{"compound": "the gas-phase reaction Sc(NMe2)3 → ScH(NMe2)2 + MeN=CH2", "method": "r2SCAN-D4//PBE0-D3(BJ)", "remark": "not checked against measurements", "reaction enthalpy at 298 K [kJ/mol]": 199.0}
{"compound": "interstitial H at the coincidence interface of Si-terminated CoSi2(111) with Ru(0001)", "system": "one solute atom per 0.86 nm², matched at 7:13 surface cells, rotated by 5.2°, Ru strained by 2% and 2%", "method": "r2SCAN", "remark": "not checked against measurements; an idealized interface, with no sites tried inside the Ru", "segregation energy from an interstitial site in bulk CoSi2 (negative if bound) (most stable site) [eV]": -0.90}
{"compound": "Sn substituting for Al at the (101)[010] symmetric tilt grain boundary in θ-CuAl2", "system": "one solute atom per 0.92 nm²", "method": "PBEsol", "remark": "not checked against measurements; a lower structure of the clean boundary exists", "segregation energy from a substitutional site in bulk CuAl2 (negative if bound) (most stable site) [eV]": -0.32}
{"compound": "Si–Si bond scission in Si(SiH₃)₂(OH)-SiH₃ (Si cluster model) by aqueous HF in the presence of HCl", "system": "3 more waters included explicitly, 1 mol dm⁻³ etchant with its components already associated, proceeds associatively", "method": "PBE0-D3(BJ)/SMD//B3LYP-D4", "remark": "this method missed its lab check", "Gibbs energy of the reactant complex relative to the separated reactants (25 °C) [kJ/mol]": 12.5, "Gibbs energy of the first transition state relative to the separated reactants (Si-F forms and 2 H transfers, 25 °C) [kJ/mol]": 76.7, "Gibbs energy of the intermediate relative to the separated reactants (adduct, 25 °C) [kJ/mol]": 71.1, "Gibbs energy of the second transition state relative to the separated reactants (Si-Si breaks and 2 H transfers, 25 °C) [kJ/mol]": 122.1, "Gibbs energy of the product complex relative to the separated reactants (25 °C) [kJ/mol]": -64.1}
{"compound": "Ta₃N₅ in the amorphous state", "system": "reaction Ta-N + HF → Ta-F + H-N of one molecule with one Ta-N bond, single reaction site chosen for low E_product, 1.91 Å bond, first shell of attacked Ta: 4 N, of leaving N: 3 Ta, θ at N = 109° and 133° relative to the bond", "method": "r2SCAN+rVV10", "remark": "this method missed its lab check on reaction energies; a learned potential made the glass; other bonds change too; the search is unsure in glasses with a metal; the molecule splits at another bond first; the attacked bond doesn't fully break", "reaction energy (from the free gas and the empty glass, negative if favourable) [eV]": -1.97}
{"compound": "gas-phase dissociation AlH(nBu) → AlH + nBu", "method": "ωB97M-V//ωB97X-D3(BJ)", "remark": "not checked against measurements", "bond dissociation energy at 0 K [eV]": 1.64}
{"compound": "Sc at the symmetric Σ11 (113)[11̄0] tilt GB in face-centered cubic Cu", "system": "substitutional solute on the Cu site, 4.72 atoms nm⁻²", "method": "PBEsol + Landauer transport", "remark": "the same calculation in r2SCAN missed its lab check on pure metals' clean boundaries; may not be converged", "specific resistance added to the clean boundary's [fΩ m²]": 0.433, "specific resistance [fΩ m²]": 0.498, "mean electron reflection probability [%]": 36.1, "Landauer conductance per area [×10¹⁵ S/m²]": 0.7259}
{"compound": "WBr3 adsorbed on Si-terminated tetragonal WSi2(112)", "method": "r2SCAN+rVV10//rev-vdW-DF2", "remark": "the same calculation in rev-vdW-DF2 missed its lab check", "adsorption energy (negative if bound) [eV]": -5.68, "formation energy (against W(s), HBr(g) and H2(g)) [eV]": -4.12}
{"compound": "clean TiN(100)", "system": "reaction SiH3(nBu) → SiH2(nBu)* + H* (SiH3(nBu) = butylsilane), 1.16 nm² periodic slab model", "method": "r2SCAN+rVV10", "remark": "not checked against measurements", "reaction energy (from the separated reactants to the adsorbed products) [eV]": -0.65}
{"compound": "4H-SiC", "system": "gold at the carbon position, 4H structure, h site of the C sublattice, defect charge +3, 1 × 10^20 defects per cm³, scattering by free carriers omitted, mean over directions", "method": "HSE06 (partly with r2SCAN force constants) + T-matrix and Boltzmann transport", "remark": "the same calculation in r2SCAN missed its lab check on dopants that give free carriers; the defect's scattering is probably a little low; from a small supercell, whose images affect the defect strongly", "lattice thermal conductivity at 300 K (free paths limited by boundaries to 20 nm) [W/(m K)]": 24.8, "lattice thermal conductivity at 300 K (free paths limited by boundaries to 100 nm) [W/(m K)]": 53.3, "lattice thermal conductivity at 300 K (free paths limited by boundaries to 1000 nm) [W/(m K)]": 90.3}
{"compound": "rutile (001) TiO₂/HfO₂ SL", "system": "period: 5 + 1 cation planes, stress: zero, space group: C2/m", "method": "r2SCAN+rVV10", "remark": "not checked against measurements; the rutile cell can't hold a distortion that may lower it", "mean bond length of Ti [Å]": 1.956, "shortest bond of Ti [Å]": 1.897, "effective coordination number of Ti": 5.9, "largest displacement of Ti from its ideal site [Å]": 0.11, "mean bond length of Hf [Å]": 2.063, "shortest bond of Hf [Å]": 2.057}
{"compound": "gas-phase dissociative electron attachment e⁻ + SiCl2(NMe3) → SiCl(NMe3)⁻ (as loosely held pieces) + Cl", "method": "r2SCAN-D4//ωB97X-D3(BJ)", "remark": "not checked against measurements", "thermochemical threshold energy at 0 K [eV]": 4.04}